R3m InGaZnO$_{4}$ with 25% of the Ga atoms replaced by Ta (3.1×10²¹ cm⁻³), Ga/Zn layer-ordered crystal, periodic neutral dopants, pristine r2SCAN cell, no SOC; r2SCAN (remark: not checked against measurements; dopant states pin the Fermi level, so the carrier count is an estimate); atom-projected weight of Ta at the conduction band edge E$_{C}$: 2.2 %; spin splitting at the bottom of the conduction band (E$_{minority}$ − E$_{majority}$): 0.036 eV
gaseous ZnEtCl, name: chloro(ethyl)zinc; ωB97M-V//ωB97X-D3(BJ); C 2p contribution to the orbital from which the electron is removed in vertical ionisation: 60 %; Cl 3p contribution to the orbital from which the electron is removed in vertical ionisation: 13 %; H 1s contribution to the orbital from which the electron is removed in vertical ionisation: 12 %; Zn 4s contribution to the orbital from which the electron is removed in vertical ionisation: 10 %; ionized-orbital character not attributable to occupied free-atom shells (vertical ionization): 4 %; root-mean-square radius of the orbital emptied on vertical ionisation: 1.9 Å
AlN, Sb substitutional on N (SbN), ground-state structure at each charge state q; HSE06 (remark: not checked against measurements); (0/+1) donor level above the valence band: 2.00 eV; pressure coefficient of the energy separation from the VBM up to the (+1/0) level: 10 meV/GPa; rate of change with pressure of E$_{C}$ − E$_{T}$ for the (+1/0) level: 33 meV/GPa
OH-terminated amorphous SiO$_{2}$ (4.1 OH nm⁻²), reaction O-H* + MoO2Cl2 → O-MoO2Cl* + HCl at a full inhibitor layer of methanesulfonic acid (bound by MeSO3H + OH* → CH3SO3* + H2O; 3.4 per nm²), less one molecule per cell,, slab cell with a surface area of 1.45 nm²; r2SCAN+rVV10 (remark: one patch of a glass that a learned potential made; the slab has a lower form); reacting H-Cl distance at the transition state: 1.39 Å; reacting Mo-O distance at the transition state: 2.02 Å; reacting O-H distance at the transition state: 1.40 Å; reacting Mo-Cl distance at the transition state: 2.83 Å
single Ca atom on freestanding monolayer 1H-MoS$_{2}$ with one Mo and its six coordinating S atoms removed; rev-vdW-DF2 on r2SCAN+rVV10 geometries (remark: not checked against measurements; the empty opening is metastable; leaving the opening costs more); permeation barrier across the sheet, referenced to the landing site: 0.67 eV
the midpoint of the slip by 1/6[11-2] on (111) in a random fcc Cu0.25Au0.75 alloy, without segregation; r2SCAN (remark: rough); expansion normal to the fault plane: 0.07 Å
free-standing (011) slab of polar orthorhombic (Pca21) ZrO$_{2}$ with 8 cation layers, c as the polar axis, 3 surface oxygen exchanged one-for-one for NH on each side per 38 Å² cell; one-shot HSE06 on r2SCAN+rVV10 orbitals and geometries (remark: not checked against measurements; it may have no barrier to the lower form; sensitive to the arrangement of H; only metastable; the k-mesh can miss a band edge); bulk-based EA of the positively polarized surface: 0.18 eV; χ (bulk CBM, P⁻ surface): 1.20 eV
the reaction Al(C2H5)Cl* → AlCl* + C2H5* on Al-terminated RuAl(100); rev-vdW-DF2; Al-C bond length in the transition state (breaking bond): 3.93 Å; TS imaginary mode frequency with a frozen slab (absolute value): 37 cm⁻¹; q$_{Bader}$(ads) at the TS: -1.28 e; zero-point energy correction to the forward activation energy: -0.05 eV
GaInZnO$_{4}$ in #160, Zn vacancy, ordered structure, charge state -2, phonon-carrier scattering neglected, directionally averaged; PBEsol (partly with r2SCAN force constants) + T-matrix and Boltzmann transport (remark: the same calculation in r2SCAN missed its lab check on dopants that give free carriers; the defect's scattering is probably a little low; the real, disordered material conducts heat much less well; a lower structure may have been missed; this charge state may not be the stable one); k$_{L}$ (300 K, defect conc. 1e17 cm⁻³): 23.2 W/m-K; phonon heat conductivity for 1 × 10¹⁸ defects per cubic centimetre at room temperature: 23.1 W/m-K; phononic thermal conductivity at room temperature with 1 × 10¹⁹ defects per cubic centimetre: 22.2 W/m-K; 300 K lattice thermal conductivity at a defect density of 1E20 cm-3: 17.4 W/m-K; lattice thermal conductivity at room temperature for a defect concentration of 1 × 10²¹ cm⁻³: 8.95 W/m-K
gas-phase reaction AlH2(acac) → AlH2 + acac, acac: acetylacetonate; a collision-limit estimate on ωB97M-V//PBE0-D3(BJ) with Lindemann falloff (remark: not checked against measurements); log₁₀ k$_{ub}$ (s⁻¹), upper bound at T = 300 °C and p(N$_{2}$) = 100 Pa: -32.5
elementary step SiClI* + * → SiCl* + I* on tetragonal WSi$_{2}$(112) with Si termination; harmonic transition-state theory on optB88-vdW//rev-vdW-DF2 (remark: the same calculation in rev-vdW-DF2 missed its lab check on barriers; the saddle is mainly another motion than the bond's breaking); 200 °C forward rate constant, log10(k/s⁻¹): 11.4; 300 °C forward rate constant, log10(k/s⁻¹): 11.6; 400 °C forward rate constant, log10(k/s⁻¹): 11.7; log10(k$_{rev}$/s⁻¹) at 300 °C, per site at unit coverages: 9.2
wurtzite AlN doped with 4.17% B on the cation sites, ε = -3% (biaxial), (0001) film, Al$_{46}$B$_{2}$N$_{48}$ SQS supercell, collective wurtzite-to-wurtzite inversion via the layered-hexagonal geometry; PBEsol (remark: not checked against measurements); ΔE$_{sw}$ (switching barrier): 624.4 meV per formula unit; E$_{reversed}$ − E$_{initial}$ (dopants fixed in place): 0.0 meV per formula unit
freestanding polar orthorhombic (Pmn2_1) HfO$_{2}$ (110) slab with 5 cation layers, O exchanged for NH on both surfaces at 2 per 47 Å² each, indexed to lattice parameters 3.4, 5.1 and 3.8 Å; r2SCAN+rVV10 (remark: not checked against measurements); surface energy per unit area (mean of both faces, relative to the crystal and free NH3 and H2O at 0 K): 2.39 J/m²; energy with respect to the bulk monoclinic (P21/c) phase and isolated NH$_{3}$ and H$_{2}$O molecules at 0 K: 805.0 meV per cation; bulk energy of the parent phase with respect to monoclinic P21/c bulk: 109.9 meV per cation; ΔE$_{rxn}$ of the bare slab with NH$_{3}$, evolving H$_{2}$O, per O exchanged for NH (negative if exothermic): 1.060 eV
rutile-structured TiO$_{2}$ with Zn-for-Ti and F-for-O substitutions (1 and 2, respectively, per 8-f.u. supercell), lowest arrangement found, stress-free, space group C2/m, the ideal rutile cell's axes a ≤ b, single domain at 0 K and fixed strain; r2SCAN+rVV10 with PBEsol's Born charges and ε∞ (remark: this method missed its lab check; undoped rutile TiO2 comes out much too soft); effective dielectric constant along the b axis over a ±1 MV/cm field range: 95.9; b-axis polarization induced by an electric field of 1 MV/cm: 8.41 μC/cm²; volumetric capacitive energy density at 1 MV cm⁻¹ along b: 3.87 J/cm³
adsorbed Ir(CF$_{3}$C(O)CC(CF$_{3}$)O) on Ir(211); rev-vdW-DF2; adsorbate net charge from Bader charge analysis: -0.56 e; adsorption-induced work function change at a coverage of one adsorbate per 1.82 nm²: 0.14 eV; highest harmonic vibrational frequency of the adsorbate: 1410 cm⁻¹
TaSi$_{2}$ in #180, Na diffusion via vacancies, Si-site substitutional–vacancy pair, vacancy also on the Si site; RPBE on r2SCAN geometries (remark: the same calculation in r2SCAN missed its lab check); activation energy of diffusion at a fixed vacancy concentration: 0.86 eV
indium gallium oxide (amorphous, 3 In per 1 Ga), O atom (bonded to 3 In at 2.12 to 2.17 Å), non-defective cell, melt-quench realization 3; HSE06 on r2SCAN geometries (remark: such values missed their lab check; a learned potential made the glass); ¹⁷O quadrupole coupling C_Q (eQV_zz/h): 3.84 MHz
rutile TiO2 with 1 Zr for Ti in 8 formula units, (110) film clamped to the lattice of RuO2, space group C2, the ideal rutile cell's axes a ≤ b; LDA (remark: the same calculation in r2SCAN+rVV10 missed its lab check; functionals give different space groups; for one orientation of the dopants; the cell is polar, so this may be a frozen ferroelectric's response; r2SCAN+rVV10 missed a lab check of how strain shifts anatase's soft mode; undoped rutile TiO2 comes out much too soft); ω$_{soft}$ (E ∥ a): 45 cm⁻¹; soft-mode wavenumber along b: 45 cm⁻¹; frequency of the c-polarised soft phonon: 45 cm⁻¹; relative contribution of the soft mode to the lattice dielectric constant along a: 0.16; Δε$_{soft}$/ε$_{ion}$ along b: 0.16; Δε$_{soft}$/ε$_{ion}$ along c: 0.27
the asymmetric 54° grain boundary (-10 -3 -1)/(9 4 -3) in θ-CuAl2; RPBE (remark: not checked against measurements); grain boundary formation energy: 0.49 J/m²
the gas-phase dissociative electron attachment e⁻ + Ca(OH)2 → Ca(OH) + OH⁻; CCSD(T)//ωB97X-D3(BJ) (remark: not checked against measurements); thermodynamic energy threshold E$_{thr}$ at 0 K: 2.99 eV
surface-bound C$_{6}$H$_{6}$ on the (321) facet of molybdenum, lateral cell area: 1.67 nm²; rev-vdW-DF2 (remark: a forced packing, past saturation); work function Φ at 3.0 nm⁻²: 3.50 eV; Bader net charge per adsorbed species (mean) at 3.0/nm²: -1.10 e
Rh in #225, interstitial N atom (N$_\text{i}$), 108-atom host supercell; r2SCAN (remark: not checked against measurements); stabilization energy relative to N sitting off-center in the Rh vacancy (positive if more stable, any replaced atom going to the bulk): 0.92 eV
decomposition of HfNBr* to HfN* and Br* on the Hf/N-terminated (100) surface of HfN; RPBE//rev-vdW-DF2 (remark: the program warned about an electronic state); activation energy from the adsorbed reactant: 0.52 eV
Ga$_{2}$O$_{3}$ (amorphous), Ga atom (bonded to 4 O; 3.77 Å from the defect) at an O vacancy holding one H (charge +1; as H on metal; the missing O was bonded to 3 Ga; nearest metals Ga at 1.7 Å, Ga at 1.9 Å, Ga at 2.5 Å, Ga at 3.1 Å and Ga at 3.5 Å); r2SCAN (remark: not checked against measurements; a learned potential made the glass; without the cell's charged background, about 0.2 eV higher per unit of positive charge; with the core hole its sign may differ); Ga 1s BE shift (initial state only) vs. mean Ga BE of the defect-free film: 0.42 eV; defect-induced initial-state shift in the Ga 1s binding energy of the same atom: 0.09 eV
complexation of aqueous WO$_{2}$(OH)$_{2}$(H$_{2}$O)$_{2}$ by C$_{4}$H$_{6}$O$_{5}$ to form WO(C$_{4}$H$_{4}$O$_{5}$)(OH)$_{2}$ plus 3 H$_{2}$O, ligand, in any protonation state: L-malate; PBE0-D3(BJ)/SMD//B3LYP-D4 with no outer waters (remark: not checked against measurements, and ωB97M-V/SMD's mean absolute error on binding constants is 8.1 log units); log K at 25 °C: 7.0
LaNi2Sn2 in P4/nmm, r2SCAN structure; HSE06; mean Fermi velocity v$_{F}$: 6.68 ×10⁵ m/s
gas-phase ion-pair formation e⁻ + GaMe2(OMe) → GaMe(OMe)⁺ + CH3⁻ + e⁻; ωB97M-V//ωB97X-D3(BJ) (remark: not checked against measurements); thermodynamic energy threshold E$_{thr}$ at 0 K: 9.70 eV
P2O5-SiO2 glass with an atomic ratio Si:P of 8:1 (model composition Si$_{32}$P$_{4}$O$_{74}$), reaction Si-O + H2O → Si-OH + H-O of one molecule with one Si-O bond, for cleavage of one 1.63 Å bond selected for a low transition-state energy, where the attacked Si has 4 O neighbors and the departing O has 2 Si neighbors, with an Si–O–Si angle of 126°; rev-vdW-DF2 on r2SCAN+rVV10 geometries (remark: the same calculation in r2SCAN+rVV10 missed its lab check on reaction energies; the glass is a bond-switching model); E(product) − E(empty glass) − E(free molecule): -0.43 eV
second intermediate in the aqueous cleavage of the Si-N bond of SiF3-NHSiH3 (a cluster model of silicon nitride) by water (helped by NH4⁺), 3 further explicit waters, etchant at 1 mol/L, associative path; at this point: adduct; B3LYP-D4/C-PCM; distance between the central Si and the leaving N: 1.756 Å; silicon–oxygen distance in the new bond: 1.680 Å; angle between the newly formed bond and the leaving-group bond: 122 °
Ru in #194, substitutional Os atom (OsRu); PBEsol + defect scattering theory (remark: spin-orbit coupling would change it); direction-averaged residual resistivity per atomic percent in the dilute limit: 0.109 μΩ cm per at.%
SiF2I2(a) → SiFI2(a) + F(a) on the Si-terminated (110) face of Mo3Si; optB88-vdW//rev-vdW-DF2 (remark: not checked against measurements); reaction energy E$_{rxn}$, non-interacting separate adsorbates: -0.35 eV
PdBa$_{2}$ in #62, structure optimized with r2SCAN, axes chosen so that c > a > b; LAK + Boltzmann transport with a constant relaxation time (remark: the same calculation in r2SCAN missed its lab check on Hall coefficients for a constant mean free path; so anisotropic that a polycrystal's value can lie far from the mean); ordinary Hall effect (OHE) coefficient in a weak a-axis magnetic field at 295 K (negative for electrons): 25.2 ×10⁻¹⁰ m³/C; ordinary Hall coefficient R$_{0}$ at 295 K in a weak field parallel to b (negative for electron-like carriers): 8.56 ×10⁻¹⁰ m³/C; low-field ordinary Hall coefficient R$_{H}$ at 295 K for B ∥ c: 5.80 ×10⁻¹⁰ m³/C; direction-averaged initial slope dρ_H/dB of the ordinary Hall resistivity at 295 K (negative if electron-like): 13.2 ×10⁻¹⁰ m³/C